At the PBEsol level, the (010) facet of titanium orthosilicate in Cmmm (film 12.6 angstroms in thickness) shows an ionization potential (IP) of 7.7 eV.

At the HSE06 level, the (100) facet of PtBaSi3 in I4mm (film 11.0 angstroms in thickness) (remark: doubtful: it includes the strain energy of another functional's geometry) shows a surface energy per unit area of 0.9 J/m^2.

According to PBEsol, Pt2Fe2V in C2/m (remark: doubtful) has a mean density of states in a window of roughly ±0.2 eV centred on E_F of 1.005 states/eV per atom, a degree of spin polarisation around E_F of -28.08 %, a Hill shear modulus of 92.48 GPa, a Hill-averaged Young's modulus of 243.1 GPa, a largest on-site spin moment of 2.570 μ_B and a ν (Hill average) of 0.314.

According to HSE06, the (10-10) facet of Pt5Fe in P-62m (film 8.2 angstroms in thickness) has a net magnetization of 1.0 Bohr magnetons per atom.

According to OFR2, the P_Ga[0] defect (next to 3 As and 1 P) in Al5Ga2PAs6 in Cm (28-atom simulation cell) has a calculated widest DOS gap near the Fermi level E_F of 0.380 eV and a calculated highest occupied to lowest unoccupied eigenvalue gap of 0.202 eV.

According to PBEsol+DMFT, manganese(IV) chloride in P2/c has a largest long-lived d-shell local moment in the paramagnetic state of 3.144 μ_B and a maximum equal-time d-shell moment of 3.361 μ_B.

According to MACE-MPA-0 (machine-learned potential), the Se_Te defect (site 1 of 3) in Sc4SiTe3 in P2/c (1-in-12 replacement) has a substitutional energy of -0.9 eV.

At the PBEsol level, the (101) facet of PdTi4 in I4/mmm (film 9.1 angstroms in thickness) shows a calculated band-gap energy of 0.0 eV.

At the r2SCAN+rVV10 level, the V_Al[0] defect in Al2CuMo in Cmmm (32-atom simulation cell) shows a mean density of states in a window of roughly ±0.4 eV centred on E_F of 0.409 states/eV per atom.

At the OFR2 level, the V_Ti[0] defect in TiZr3N4 in Cmmm (pure-element reservoirs, 32-atom supercell) (remark: doubtful: it includes the strain energy of another functional's geometry) shows a formation enthalpy of 2.7 eV.

According to r2SCAN+SOC, the W_Sc defect (13-fold site) in RuHfSc4 in P4/mmm (1-in-16 replacement) has a mean density of states in a window of roughly ±0.4 eV centred on E_F of 0.998 states/eV per atom.

At the WC level, a film with its surfaces parallel to the (11-20) planes of TiHf3P4 (~7 Å thick) shows a WF of 3.9 eV.

According to PET-MAD-S 1.6 (machine-learned potential), the Hg_Al defect (15-fold site) in Al2Fe3Si3 in P-1 (1-in-8 replacement) has a substitutional energy of 2.3 eV.

At the HSEsol level, the (110) facet of Zn4Ni5Cr in P4/mmm (film 5.5 angstroms in thickness) shows a calculated band-gap energy of 0.0 eV.

According to BLYP, Mg2TaN3 in C2/c (remark: doubtful: it includes the strain energy of another functional's geometry) has an E_form of -1.2 eV/atom.

According to PBEsol, the V_Nb[0] defect in CrNb2 in I4/mmm (supercell size: 27 atoms, chemical potential limit: Nb-rich) has a formation enthalpy of 3.6 eV.